Formula, Symmetry, System, Functional, Mean atomic volume [Å³/atom]
RuCrSb2, "Pmc2_1, no. 26", parallel spins, r2SCAN, 19.4
TiCo2CuAlGa, "Pmm2, no. 25", "Pmm2 ordered phase, 50% dissimilar pairs", PET-OMat-S (machine-learned potential), 12.8
GeMg4O5, "I4/mmm, no. 139", -, MACE-MPA-0 (machine-learned potential), 10.8
Mg4S2SeTe, "P3m1, no. 156", -, PBEsol, 25.8
Bi6O8S, "R-3, no. 148", at 2.5 GPa, PBEsol, 16.5
TiNi6Al, Pmm2, -, PET-OMat-S (machine-learned potential), 11.5
K2InYI6, "R3, no. 146", -, PBEsol, 44.9
CsO2Cl, "Cmcm, no. 63", -3% biaxial strain parallel to (100), PET-OMat-S (machine-learned potential), 24.0
Nb3MoRu2, P4/mmm, -0.75% uniaxial strain along [001], PBEsol, 15.7
Cd2Zn3Se3Te2, "R3m, no. 160", at 1.5 GPa, HSE06, 27.0
Ni3AuInBi, "P-6m2, no. 187", -, LDA, 15.8
monoclinic Cu2SiS3, Cc, +3% biaxial strain in the (001) plane, r2SCAN, 18.1